DFT (r2SCAN) gives a Zn atom (bonded to 4 O; 3.98 Å from the defect) at an O vacancy (charge 0; the missing O was bonded to 2 In and 1 Ga; nearest metals In at 1.9 Å, In at 2.0 Å, Ga at 2.9 Å, Zn at 3.9 Å and Zn at 4.0 Å) in InGaZnO4 in a low-density amorphous state at 5.53 g/cm³ (remark: not checked against measurements; a learned potential made the glass; with the core hole its sign may differ) a Zn 1s XPS binding energy shift (initial-state approximation) referenced to the mean of all Zn sites in the defect-free film of 0.22 eV and an initial-state contribution to the Zn 1s binding energy shift, referenced to the same atom with no defect present of -0.02 eV.

DFT (r2SCAN) gives a Zn atom (bonded to 4 O; 3.72 Å from the defect) at an O vacancy holding one H (charge -1; as H on metal; the missing O was bonded to 1 Ga and 3 Zn; nearest metals Ga at 1.7 Å, Zn at 2.0 Å, Zn at 2.7 Å, Zn at 3.1 Å and Zn at 3.2 Å) in amorphous multicomponent oxide with In, Ga and Zn cations in a mole ratio of 1:3:6 (remark: not checked against measurements; a learned potential made the glass; it may ionize in a larger cell; metals trap two of the electrons, and in HSE06 such forms are almost never as stable as charge +1; without the cell's charged background, about 0.2 eV higher per unit of positive charge; with the core hole its sign may differ) a Zn 1s XPS binding energy shift (initial-state approximation) referenced to the mean of all Zn sites in the defect-free film of 0.43 eV and an initial-state contribution to the Zn 1s binding energy shift, referenced to the same atom with no defect present of 0.06 eV.

DFT (r2SCAN) predicts that a Zn atom (bonded to 3 O; to 4 O without the defect; 1.70 Å from the defect) at an O vacancy (charge 0; the missing O was bonded to 1 Ga and 2 Zn; nearest metals Ga at 1.6 Å, Zn at 1.7 Å, Zn at 1.8 Å, In at 3.0 Å and Ga at 3.4 Å) in amorphous multicomponent oxide with In, Ga and Zn cations in a mole ratio of 5:1:3 (remark: not checked against measurements; a learned potential made the glass; with the core hole its sign may differ) has a Zn 1s XPS binding energy shift (initial-state approximation) referenced to the mean of all Zn sites in the defect-free film of 0.82 eV and an initial-state contribution to the Zn 1s binding energy shift, referenced to the same atom with no defect present of 0.96 eV.

DFT (r2SCAN) predicts that a Zn atom (bonded to 4 O; 2.34 Å from the defect) at interstitial H (charge +1; as a hydroxyl; nearest metals Zn at 2.3 Å, In at 2.6 Å, In at 2.7 Å, In at 2.9 Å and In at 2.9 Å) in amorphous multicomponent oxide with In, Ga and Zn cations in a mole ratio of 2:1:1 (remark: not checked against measurements; a learned potential made the glass; without the cell's charged background, about 0.2 eV higher per unit of positive charge; with the core hole its sign may differ) has a Zn 1s XPS binding energy shift (initial-state approximation) referenced to the mean of all Zn sites in the defect-free film of 0.11 eV and an initial-state contribution to the Zn 1s binding energy shift, referenced to the same atom with no defect present of 0.35 eV.